Formula, System, Functional, Distance between Ti and its 2 nearest Al neighbours [angstrom], Ti–Al bond-stretching force constant (2 nearest Al neighbours) [eV/Å²], Separation between titanium and its 3rd closest neighbouring aluminum atom [angstrom], Ti–Al bond-stretching force constant k (3rd closest Al atom) [eV/Å²], Interatomic distance r(Ti–N) to the 6th closest N atom [angstrom], Ti–N stretching force constant for the 6th nearest N atom [eV/Å²]
aluminium nitride (AlN), "titanium interstitial, charge +2, 2 unpaired electrons", PBEsol, 2.35, 10.0, 2.41, 8.9, 2.45, -0.5